DFT results

Q: What does rev-vdW-DF2 give for Sn7GeTe8 (Cm, no. 8) (remark: doubtful: the cell and its end members may not have kept one structure)?
A: The energy relative to the composition-weighted average of SnTe and GeTe in their Pnma forms is 7.489 meV/atom.